DFT results

Crystal, Case, Method, Remark, Result
clean Ru(0001), "reaction Ta(NMe2)5 → Ta(NMe2)4* + NMe2* (Ta(NMe2)5 = pentakis(dimethylamido)tantalum) at a full inhibitor layer of bis(dimethylamino)dimethylsilane (bound by SiMe2(NMe2)2 → SiC6H17N2* + ½ H2; 1.9 per nm²), 1.57 nm² supercell", rev-vdW-DF2//r2SCAN+rVV10, "not checked against measurements; a product has no bond to the surface, and might desorb; the inhibitors move aside, over an unknown barrier", reaction energy from the separated reactants to the adsorbed products 0.97 eV
surface reaction H₂O* + Cl* ⟶ HCl* + OH* on the Mo(110) slab, -, rev-vdW-DF2, not checked against measurements, reaction energy at infinite separation of the adsorbed species 1.05 eV
a-SiO₂ with an OH site density of 4.1 sites/nm², "reaction O-H* + HfCp(NMe2)3 → O-Hf(C5H5)(NMe2)2* + HNMe2 (HfCp(NMe2)3 = (cyclopentadienyl)tris(dimethylamido)hafnium) at a full inhibitor layer of butanoic acid (bound by nPrCOOH + OH* → C4H7O2* + H2O; 3.4 per nm²), 1.45 nm² supercell", optB88-vdW//r2SCAN+rVV10, not checked against measurements; one patch of a glass that a learned potential made; the separated products may be too high; the slab has a lower form, E(separated products) − E(separated reactants) -0.24 eV